{"compound": "(100) facet of TiN, N/Ti-terminated, with adsorbed C6H6", "system": "supercell area of 1.07 nm²", "method": "rev-vdW-DF2", "remark": "not checked against measurements", "mean energy of adsorption per adsorbed species at 0.9 nm⁻² (more negative = stronger binding, zero = unbound) [eV]": -0.64, "mean energy of adsorption per adsorbed species at 1.9 nm⁻² (more negative = stronger binding, zero = unbound) [eV]": -0.63, "mean energy of adsorption per adsorbed species at 2.8 nm⁻² (more negative = stronger binding, zero = unbound) [eV]": -0.63}
{"compound": "CH3 on Ru(10-15)", "system": "supercell area of 1.35 nm²", "method": "RPBE//rev-vdW-DF2", "remark": "the surface itself rearranges; a forced packing, past saturation", "mean energy of adsorption per adsorbed species at 14.8 nm⁻² (more negative = stronger binding, zero = unbound) [eV]": -0.60}
{"compound": "(110) facet of RhAl, Al/Rh-terminated, with adsorbed AlF", "system": "supercell area of 1.01 nm²", "method": "RPBE//rev-vdW-DF2", "remark": "not checked against measurements; the surface itself rearranges; at best metastable in rev-vdW-DF2", "mean energy of adsorption per adsorbed species at 13.8 nm⁻² (more negative = stronger binding, zero = unbound) [eV]": -1.68}
{"compound": "NO on Ir(211)", "system": "supercell area of 1.09 nm²", "method": "rev-vdW-DF2", "mean energy of adsorption per adsorbed species at 12.8 nm⁻² (more negative = stronger binding, zero = unbound) [eV]": -2.00, "mean energy of adsorption per adsorbed species at 13.7 nm⁻² (more negative = stronger binding, zero = unbound) [eV]": -1.89, "mean energy of adsorption per adsorbed species at 14.6 nm⁻² (more negative = stronger binding, zero = unbound) [eV]": -1.78, "mean energy of adsorption per adsorbed species at 16.4 nm⁻² (more negative = stronger binding, zero = unbound) [eV]": -1.60}